| formula | case | method | remark | result |
|---|---|---|---|---|
| OH-terminated α-cristobalite SiO2(101) bearing 4.9 single Si–OH groups per square nanometer | Cl atom (bonded to V; accepting an H bond from O; one of 3 alike) of intact adsorbed VOCl3, coverage 0.61 per nm² | HSE06 ΔSCF on r2SCAN+rVV10 geometries | not checked against measurements | Cl 2p3/2 core-level shift (CLS) from the line of Cl bound to V in gas-phase VOCl3 -1.27 eV |
| clean Ru(0001) surface | Cl atom (in Cl3OW; bonded to W) of reacted WOCl4 (split into Cl3OW (on Ru) and Cl (on Ru)), coverage 0.99 per nm² | r2SCAN ΔSCF on r2SCAN+rVV10 geometries | not checked against measurements; other products may be lower | Cl 2p3/2 BE shift (after adding the work function of the surface without adsorbates, reference: Cl attached to W in WOCl4 vapor) -2.50 eV; initial-state part of BE(Cl 2p3/2) + Φ(adsorbate-free surface) − BE(2p3/2 of W-bonded Cl in WOCl4 gas) -0.50 eV; screening term in ΔEB(Cl 2p3/2) relative to W-bound Cl in WOCl4(g), with the adsorbate-free work function φ added to the Fermi-referenced EB -2.00 eV |